{"formula": "PbNiF4", "sg": "C2/c", "xc": "r2SCAN+U", "volume [Å³/atom]": 13}
{"formula": "AgS₄", "sg": "C2/c, #15", "xc": "PBE", "volume [Å³/atom]": 31}
{"formula": "CsNb₂O₄F₃", "sg": "Fmm2, #42", "xc": "r2SCAN+rVV10", "volume [Å³/atom]": 14}
{"formula": "Lu7Ru2Te2", "sg": "Imm2", "xc": "PBE", "volume [Å³/atom]": 25}